Calculated properties

DFT-LDA predicts that CdSnO₃ (space group P2₁/m) has an average electron effective mass of 0.19 mₑ.